Simulation summary

HSE06-D3(BJ)//r2SCAN+rVV10 run on Cl-covered Si(001)-2×1, reaction GeH4(g) + Cl* → GeH3* + HCl(g) (exchange with a surface group; the two bonds swap partners) at a surface Ge atom next to Ge, 2.36 nm² cell (remark: not checked against measurements) finished: pre-reaction adsorption energy, negative when bound = -0.19 eV, energy of reaction between isolated reactants and isolated products = -0.06 eV, reaction energy to the adsorbed product state, referenced to the separated reactants, before desorption = 0.08 eV
transition-state theory on rev-vdW-DF2//r2SCAN+rVV10 run on TiN (100), bare, butylsilane adsorbed, 1.16 nm² cell, gas at 10 Pa (remark: not checked against measurements) finished: log₁₀ of the equilibrium fractional surface coverage of the undissociated molecule at 250 °C, reactions excluded = -6.8